rigid-ion Morse (force field) predicts that the (001) surface of MgGeO3 in C2/m (17.2 Å film) has a surface energy of 1.34 J m⁻².
DFT (PBEsol) predicts that a palladium-on-nickel substitution (Pd_{Ni}) (site 4 of 4) in PtNi₇ in No. 12 (x_Pd = 7.14%) has a lattice parameter a of 8.735 angstrom, a b of 5.043 angstrom, a c lattice constant of 4.359 angstrom, a ⟨d_NN⟩ (dopant site, 12-fold coordination) of 2.560 angstrom and a relative change in volume per atom of 2.398 %.